First-principles data

formula  case  theory  remark  result
hydroxylated α-cristobalite SiO$_{2}$(101) (single silanols, 4.9 OH/nm²)  O atom (bonded to C and Al) of intact adsorbed Al(OEt)3, adsorbate coverage of 0.61 per nm²  HSE06 ΔSCF on r²SCAN+rVV10 geometries  its lab check passed, but had no case like this  O 1s core-level binding energy (CLBE, from the surface's pre-adsorption vacuum level, aligned to one measured peak) 536.54 eV; O 1s binding energy shift relative to the substrate peak -1.41 eV
the aqueous cleavage of the Si-Si bond of Si(SiH3)(OH)2-SiH3 (a cluster model of silicon) by HF  1 further explicit water, etchant at 1 mol/L, associative path  LC-ωPBE-D3(BJ)/SMD//B3LYP-D4  this method missed its lab check  ΔG‡ at 25 °C (maximum rise in G from the reactants or any prior minimum) 108.0 kJ mol⁻¹; decadic logarithm of the Eyring–Polanyi rate per bond in s⁻¹ at 25 °C with etchant at 1 mol dm⁻³ -6.1
polar orthorhombic Hf$_{0.5}$Zr$_{0.5}$O$_{2}$(001) thin film (space group Pca2_1) with tungsten (001) top and bottom electrodes shorted together  single-domain ordered-alloy slab with 8 cation planes, bcc tungsten strained to fit it, atomically abrupt interfaces, polarization measured from the cubic fluorite structure  TASK on r²SCAN+rVV10 geometries  the same calculation in r2SCAN+rVV10 missed its lab check; the electrode is strained by up to 5.2%; includes any change in the interface's bonding  electron barrier change ΔΦ$_{n}$ upon polarization switching (away from the electrode minus toward it) -0.34 eV
solid C18H54AsN3Si6 (SMILES C[Si](C)(C)N([As](N([Si](C)(C)C)[Si](C)(C)C)N([Si](C)(C)C)[Si](C)(C)C)[Si](C)(C)C)  molecular crystal, space group P21/c, 4 formula units per primitive cell, an ordered model of a disordered crystal  rev-vdW-DF2  -  mean As-N bond length 1.935 Å; mean Si-N bond length 1.773 Å; mean Si-C bond length 1.886 Å; shortest H···H contact between neighboring molecules 2.07 Å; shortest non-bonded C...H distance between molecules 2.83 Å; shortest C···C contact between neighboring molecules 3.53 Å
reaction Ru(CH3C(CH2)CHC(CH2)CH2)(dmpd)* → Ru(dmpd)* + CH3C(CH2)CHC(CH2)CH2* on Ru(10-15)  dmpd: 2,4-dimethylpentadienyl  harmonic transition-state theory on optB88-vdW//rev-vdW-DF2  the same calculation in rev-vdW-DF2 missed its lab check on barriers; only an estimate, as no saddle converged  base-10 logarithm of the forward reaction rate constant in s⁻¹ at 200 °C 6.5; base-10 logarithm of the forward reaction rate constant in s⁻¹ at 300 °C 7.7; base-10 logarithm of the forward reaction rate constant in s⁻¹ at 400 °C 8.6; log10 of the reverse rate constant in s⁻¹ at 300 °C, per site at unit coverages -0.5
amorphous mixed oxide of indium, gallium and zinc in the atomic proportions 3:2:1  H atom (of a hydroxyl; nearest O at 0.994 and 1.68 Å; its O has Ga at 2.02 Å (which has 5 O), In at 2.17 Å (6 O), In at 2.21 Å (6 O)) at interstitial H (charge +1; as a hydroxyl; nearest metals Ga at 2.4 Å, Ga at 2.6 Å, Ga at 2.6 Å, In at 2.6 Å and In at 2.9 Å)  DFT-r2SCAN  such values missed their lab check, which had only other elements; a learned potential made the glass  ²H quadrupolar coupling constant (C_Q) 0.201 MHz; asymmetry η$_{Q}$ of the quadrupole coupling tensor 0.06
overlayer of OH on Al-terminated Ni$_{2}$Al$_{3}$(10$\bar{1}$1)  cell cross-section 1.21 nm^2  r²SCAN+rVV10//rev-vdW-DF2  not checked against measurements; the surface itself rearranges; at best metastable in rev-vdW-DF2  average formation energy per adsorbed species at 14.1 per square nanometre, relative to H$_{2}$O and H$_{2}$ in the gas phase -1.67 eV; average formation energy per adsorbed species at 14.9 per square nanometre, relative to H$_{2}$O and H$_{2}$ in the gas phase -1.63 eV; average formation energy per adsorbed species at 16.5 per square nanometre, relative to H$_{2}$O and H$_{2}$ in the gas phase -1.54 eV; average formation energy per adsorbed species at 17.4 per square nanometre, relative to H$_{2}$O and H$_{2}$ in the gas phase -1.46 eV
reaction ScCp3* → Sc(cyclo[CCHCHCHCH])Cp2* + H* on Al/Sc-terminated Al3Sc(111) precovered with 3.4 C2H5 per nm²  cell cross-section 2.03 nm^2  optB88-vdW//rev-vdW-DF2  the same calculation in rev-vdW-DF2 missed its lab check on clean surfaces' barriers; the layer rearranges into a higher form than its reference, and a lower one may exist; the surface itself rearranges  forward activation barrier from the adsorbed reactant 1.02 eV